Calculated properties

## Mg3 O14 P2 Pb3 Te1 [P321, No. 150]
DFT-HSE06 results
electronic permittivity: 3.29
refractive index: 1.81
birefringence: 0.043
reflectance below the gap: 0.084
electronic polarisability: 33.1 Å³ per formula unit

## As4 Ba2 In2 Sr1 [C2/m, No. 12]
r²SCAN and r²SCAN+rVV10 results
electronic permittivity: 10.5
ionic permittivity: 9.95
refractive index: 3.25
birefringence: 0.401
reflectance below the gap: 0.280
electronic polarisability: 48.8 Å³ per formula unit

## CeMg2H7 [P41212]
r²SCAN and PBEsol+U results
electronic permittivity: 6.71
refractive index: 2.59
birefringence: 0.040
reflectance below the gap: 0.196
electronic polarisability: 14.6 Å³ per formula unit

## F2 Ge1 [Pnma, No. 62]
r²SCAN and r²SCAN+rVV10 results
remark: has imaginary modes
electronic permittivity: 2.99
refractive index: 1.73
birefringence: 0.100
reflectance below the gap: 0.071
electronic polarisability: 4.40 Å³ per formula unit
highest polar longitudinal frequency: 618 cm-1

## Li1 O3 Ta1 [P-1, No. 2]
DFT-HSE06 results
electronic permittivity: 3.43
refractive index: 1.85
birefringence: 0.293
reflectance below the gap: 0.089
electronic polarisability: 6.55 Å³ per formula unit
experimental value: Li1 O3 Ta1 (R3c): electronic permittivity = 4.53 (single crystal, along c, 300 K, infrared reflectivity fit), size of the birefringence = 0.002 (stoichiometric, negative sign); Li1 O3 Ta1 (trigonal, R3c): refractive index = 2.176 (at 633 nm)

## C4H12Cl2FeO4 [P2_1/c, No. 14]
DFT-HSE06 results
electronic permittivity: 2.55
refractive index: 1.60
birefringence: 0.086
reflectance below the gap: 0.053
electronic polarisability: 17.8 Å³ per formula unit

## Ba3 Ca1 O6 Sn2 [P-3m1, No. 164]
DFT-r2SCAN results
remark: has imaginary modes
electronic permittivity: 4.52
refractive index: 2.13
birefringence: 0.052
reflectance below the gap: 0.130
electronic polarisability: 29.5 Å³ per formula unit
highest polar longitudinal frequency: 670 cm-1

## Bi1 Ni1 O6 Sb1 [P4_2nm, No. 102]
DFT-HSE06 results
electronic permittivity: 4.97
refractive index: 2.23
birefringence: 0.112
reflectance below the gap: 0.145
electronic polarisability: 14.5 Å³ per formula unit

## glaucochroite (CaMnSiO4)
DFT-HSE06 results
electronic permittivity: 2.92
refractive index: 1.71
birefringence: 0.047
reflectance below the gap: 0.069
electronic polarisability: 8.35 Å³ per formula unit
experimental value: refractive index = 1.723 (glaucochroite, olivine type, at 589 nm, middle principal value, synthetic), size of the birefringence = 0.051 (glaucochroite, olivine type, at 589 nm, natural mineral)

## C5H4MnN2O5 [P2_1, No. 4]
DFT-HSE06 results
electronic permittivity: 2.80
refractive index: 1.67
birefringence: 0.282
reflectance below the gap: 0.063
electronic polarisability: 15.4 Å³ per formula unit

## Al2 S2 Te1 [I4_1md, No. 109]
DFT-HSE06 results
electronic permittivity: 5.14
refractive index: 2.27
birefringence: 0.048
reflectance below the gap: 0.151
electronic polarisability: 17.4 Å³ per formula unit

## I3 Nb1 O1 [C2, No. 5]
DFT-HSE06 results
electronic permittivity: 5.94
refractive index: 2.44
birefringence: 0.179
reflectance below the gap: 0.175
electronic polarisability: 23.2 Å³ per formula unit

## In2 Se1 Te3 Zn1 [P1, No. 1]
r²SCAN and r²SCAN+rVV10 results
electronic permittivity: 8.35
ionic permittivity: 3.10
refractive index: 2.89
birefringence: 0.118
reflectance below the gap: 0.236
electronic polarisability: 37.7 Å³ per formula unit

## Ga2 Ge1 Ni1 O6 [C2/c, No. 15]
DFT-HSE06 results
electronic permittivity: 3.74
refractive index: 1.93
birefringence: 0.044
reflectance below the gap: 0.101
electronic polarisability: 11.8 Å³ per formula unit

## Ba3 Ga10 Ge1 O20 [C2/m, No. 12]
DFT-r2SCAN results
electronic permittivity: 3.44
ionic permittivity: 9.22
refractive index: 1.85
birefringence: 0.029
reflectance below the gap: 0.089
electronic polarisability: 48.4 Å³ per formula unit

## Ca5 F22 Zr3 [P2_12_12, No. 18]
DFT-HSE06 results
electronic permittivity: 2.37
refractive index: 1.54
birefringence: 0.029
reflectance below the gap: 0.045
electronic polarisability: 27.3 Å³ per formula unit

## Ba1 Co1 Na2 O8 V2 [P-3, No. 147]
r²SCAN+U and HSE06 results
electronic permittivity: 3.52
ionic permittivity: 8.06
refractive index: 1.88
birefringence: 0.035
reflectance below the gap: 0.093
electronic polarisability: 20.3 Å³ per formula unit

## Al2 Cu2 S1 Te3 [C2, No. 5]
r²SCAN and r²SCAN+rVV10 results
electronic permittivity: 8.09
ionic permittivity: 1.77
refractive index: 2.84
birefringence: 0.015
reflectance below the gap: 0.230
electronic polarisability: 32.9 Å³ per formula unit

## Ag2 Ge1 Ni1 S4 [P1, No. 1]
r²SCAN and PBEsol+U results
electronic permittivity: 9.96
ionic permittivity: 2.50
refractive index: 3.16
birefringence: 0.202
reflectance below the gap: 0.269
electronic polarisability: 29.8 Å³ per formula unit

## Rb2TeSe4 [C2/m]
r²SCAN and r²SCAN+rVV10 results
electronic permittivity: 7.13
ionic permittivity: 7.19
refractive index: 2.67
birefringence: 0.561
reflectance below the gap: 0.207
electronic polarisability: 35.7 Å³ per formula unit

## Fe1 Mg14 Mn1 O16 [Pmmm, No. 47]
DFT-HSE06 results
electronic permittivity: 3.20
refractive index: 1.79
birefringence: 0.020
reflectance below the gap: 0.080
electronic polarisability: 30.7 Å³ per formula unit

## F10 Nb1 Sb1 [P-1, No. 2]
DFT-HSE06 results
electronic permittivity: 2.11
refractive index: 1.45
birefringence: 0.017
reflectance below the gap: 0.034
electronic polarisability: 11.0 Å³ per formula unit

## As1 F1 Se2 Sr1 [P4/nmm, No. 129]
r²SCAN and r²SCAN+rVV10 results
remark: has imaginary modes
electronic permittivity: 48.9
refractive index: 6.99
birefringence: 5.990
reflectance below the gap: 0.562
electronic polarisability: 24.6 Å³ per formula unit
highest polar longitudinal frequency: 400 cm-1

## Cu2 Ge1 O3 [Imm2, No. 44]
DFT-HSE06 results
electronic permittivity: 4.46
refractive index: 2.11
birefringence: 0.062
reflectance below the gap: 0.128
electronic polarisability: 9.09 Å³ per formula unit